Computed values

With HSE06, we obtain for a substitutional Ru atom in diamond (carbon) (charge +1, spin 1/2, about D2d symmetry, nucleus: C with 4 C at 1.54 to 1.56 Å, 2.96 Å from the atom with the most spin, mean of 8 alike) a principal ¹³C hyperfine coupling constant of smallest magnitude of 0.06 MHz, an intermediate-magnitude principal value of the ¹³C hyperfine tensor of -1.87 MHz, a ¹³C hyperfine principal value Azz (largest in magnitude) of -1.96 MHz and a core contribution to A_iso(¹³C) of 0.18 MHz.